DFT results

When a Wᵢ center in monoclinic HfO₂ (net spin 1 μB at charge +3 and 0 μB at charge +2) is calculated with HISS (remark: such values missed their lab check), the emission width at 0 K (electron capture at charge +3) is 0.47 eV.
We ran HISS on C on O's site in α-Al2O3 (R-3c) (net spin 0 μB at charge +2 and 1 μB at charge +1) (remark: it has rearranged away from the named sites; a lower electronic state was found; one charge is never the lowest (negative U); such values missed their lab check) and found that its emission width at 0 K (hole capture at charge +1) is 0.65 eV.
We ran DD-r²SCAN on an Au_{Hf} center in ordered Hf₀.₅Zr₀.₅O₂ (No. 7) (net spin 1 μB at charge -4 and 0 μB at charge -5, in a metastable form at charge -4) (remark: one charge is never the lowest (negative U); it has rearranged away from the named sites; an unsure charge correction; the host also self-traps holes; such values missed their lab check) and found that its emission width at 0 K (hole capture at charge -5) is 0.46 eV.
We ran DD-r²SCAN on a Cu_{Zr} center in monoclinic ZrO₂ (net spin 1 μB at charge -2 and 0 μB at charge -3) (remark: the host also self-traps holes; such values missed their lab check) and found that its emission width at 0 K (hole capture at charge -3) is 0.53 eV.